Calculated properties

According to LDA+U, Nb₂CuO₆ (space group C2/m, no. 12) (remark: not the ground state) has a magnetic moment of 0.1 μB per atom.
According to DFT-PBEsol, CuHg2GaSe4 (space group Fmm2) has a volume of 25 Å³ per atom.
At the MACE-MPA-0 (machine-learned potential) level, K2BaIrO5 (space group Immm) (-0.5% biaxial strain in the (001) plane) shows a volume of 17 Å³ per atom.
According to r2SCAN+D3(BJ), CO₂ (space group Pbcn, no. 60) ((100)-plane biaxial strain: -0.75%) has a calculated band gap of 7.3 eV.
According to DFT-PBEsol, TlAg₂KSe₂ (space group P3̄m1, no. 164) has a volume of 26 Å³ per atom.
At the DFT-HSE06 level, GaTi₂N MAX phase (uniaxial [0001] strain of +2.25%) shows a density of states within about 0.2 eV of the Fermi level of 0.298 states/eV per atom, an energy relative to the unstrained cell of 4.889 meV/atom and a uniaxial stress, positive in tension of 5.833 GPa.
At the GW (G0W0 from r2SCAN) level, ScPb₂O₃F (space group P4/nmm, no. 129) shows a calculated smallest direct gap of 2.975 eV.
At the r2SCAN+D3(BJ) level, MgP4O8 (space group P-1) shows a hole mass (harmonic mean over directions) of 1.806 m_e.